First-principles data

[transition-state theory on PBEsol with r2SCAN+rVV10's prefactor] isolated Zn adatom at the B-type step (triangular microfacet) on Al(111) (remark: the same calculation in r2SCAN+rVV10 missed its lab check on barriers; only a scale, as the barrier is under 3 kT): terrace diffusion hop rate per path at 100 °C = 1.3e+11 s⁻¹, terrace diffusion hop rate per path at 250 °C = 2.8e+11 s⁻¹, terrace diffusion hop rate per path at 400 °C = 4.3e+11 s⁻¹
[transition-state theory on PBEsol with r2SCAN+rVV10's prefactor] a single Mn adatom at a B step (with a triangular microfacet) of Os(0001) (remark: the same calculation in r2SCAN+rVV10 missed its lab check on barriers): terrace diffusion hop rate per path at 25 °C = 1e+08 s⁻¹, terrace diffusion hop rate per path at 100 °C = 7.7e+08 s⁻¹, terrace diffusion hop rate per path at 250 °C = 7.8e+09 s⁻¹, terrace diffusion hop rate per path at 400 °C = 2.8e+10 s⁻¹
[transition-state theory on PBEsol with r2SCAN+rVV10's prefactor] a single Al adatom at a B step (with a triangular microfacet) of Au(111) (remark: the same calculation in r2SCAN+rVV10 missed its lab check on barriers; the adatom is metastable, as it's lower once it enters or rearranges the surface): terrace diffusion hop rate per path at 25 °C = 4.6e+10 s⁻¹, terrace diffusion hop rate per path at 100 °C = 1.1e+11 s⁻¹
[transition-state theory on r2SCAN+rVV10 with PBEsol's prefactor] isolated Zr adatom at the B-type step (triangular microfacet) on Pt(111) (remark: this method missed its lab check on barriers; the adatom is metastable, as it's lower once it enters or rearranges the surface; the slab's magnetism may be an artefact): terrace diffusion hop rate per path at 25 °C = 3.8e+09 s⁻¹, terrace diffusion hop rate per path at 100 °C = 1.4e+10 s⁻¹, terrace diffusion hop rate per path at 250 °C = 6.5e+10 s⁻¹